According to rev-vdW-DF2, SiBiTe3 (P-31m) has a bulk modulus of 22 GPa.

At the HSE06 level, Cu substituting for Ir (site 1 of 3) in La2ScIr4Sb3 (C222) (1 in 12) shows a density of states within about 0.4 eV of the Fermi level of 0.407 states/eV per atom.